At the r²SCAN level, RhZnTi4 (space group P4/nmm) (-1.5% uniaxial strain along [110]) shows a near-Fermi-level density of states (DOS, window half-width ≈ 0.4 eV) of 0.639 states/eV per atom, a strain energy Es of 1.915 meV atom⁻¹ and a uniaxial stress σ (positive in tension) of -2.242 GPa.
According to AK13, SnAg2Rb2Se4 (space group C222) has a hole effective mass (harmonic mean over directions) of 1.175 m_0 and a median optical transition energy of 6.501 eV.
At the r2SCAN+rVV10 level, Sn3W2S3Se7 (space group P3m1) shows a heat of formation of -0.36 eV/atom.
At the LDA level, HfTa2Se4 (space group C2/m) shows a near-Fermi-level density of states (DOS, window half-width ≈ 0.2 eV) of 0.593 states/eV per atom.
At the GGA-PBEsol level, Mn3B7O13Br (space group F-43c) (spins up-up-down) shows a magnetization M of 0.21 μB/atom.
According to PET-OMat-S (machine-learned potential), Al2B4As3PSb2 (space group Cm) (+1.5% uniaxial strain along [010]) has a strain energy Es of 1.740 meV atom⁻¹ and a uniaxial stress σ (positive in tension) of 2.094 GPa.
According to SevenNet-l3i5+D3(BJ) (machine-learned potential), Li2BaGeSSe3 (space group P1) has an arithmetic mean of the Voigt and Reuss shear moduli of 16.53 GPa, a Hill Young's modulus EH of 43.26 GPa, a Poisson's ratio νH in the Hill approximation of 0.309, a vL (polycrystal) of 3.768 km/s, a speed of sound (shear waves, polycrystal) of 1.982 km/s and an elastic Debye temperature θD of 227.8 K.
According to SG4, Mo6HfP4 (space group P-6m2) (at 6 GPa) has a near-Fermi-level density of states (DOS, window half-width ≈ 0.4 eV) of 0.652 states/eV per atom.